InAsS₃ [Pnma, orthorhombic], substitutional Bi impurity at the As site (Bi_As), 1 out of 8; rVV10; substitution energy: -0.83 eV
In₈PdY₂ [P4/mmm, tetragonal], substitutional Ag impurity at the In site (Ag_In) (site 1 of 3), 1 out of 24; HSE06 hybrid DFT (remark: doubtful); substitution energy: 0.14 eV
Zn₄Cd₃S₃Te₄ [R3m, rhombohedral], substitutional Se impurity at the S site (Se_S) (site 2 of 3), 1 out of 9; PET-OMat-S (machine-learned potential); substitution energy: 0.02 eV
Al₃PAs₂ [P6₃mc, hexagonal], substitutional Se impurity at the As site (Se_As) (site 1 of 2), 1 out of 16; r2SCAN+D3(BJ)-ATM (remark: doubtful); substitution energy: 0.70 eV